Compound & Symmetry & Case & Method & Remark & Lattice thermal conductivity at 300 K (free paths limited by boundaries to 20 nm) [W/(m K)] & Lattice thermal conductivity at 300 K (free paths limited by boundaries to 100 nm) [W/(m K)] & Lattice thermal conductivity at 300 K (free paths limited by boundaries to 1000 nm) [W/(m K)] \\
\hline
4H-SiC & P63mc & Pt on C's site, 4H polytype, quasi-cubic (k) C site, neutral, 1e20 defects/cm³, averaged over directions & PBEsol (partly with r2SCAN force constants) + T-matrix and Boltzmann transport & the same calculation in r2SCAN missed its lab check; from a small supercell, whose images affect the defect strongly & 22.9 & 44.5 & 64.0 \\